First-principles data

r2SCAN gives Zr substituting for Al at the Σ5 (210)[001] symmetric tilt grain boundary in CsCl-type NiAl (coverage of 1 Zr per 0.37 nm² of grain boundary, loaded in tension perpendicular to the boundary at 0 K without Poisson contraction, 88-site bicrystal supercell with a smallest lateral dimension of 5.7 Å and boundaries separated by 14 Å, strain referenced to the pristine bicrystal's length) a distance between the Al-Ni neighbours that the load stretches most (at the highest stress) of 3.74 Å, a radius of the largest void, to the nearest nucleus (at the highest stress) of 2.2 Å and a largest lateral slip between neighbouring atoms (at the highest stress) of 0.5 Å.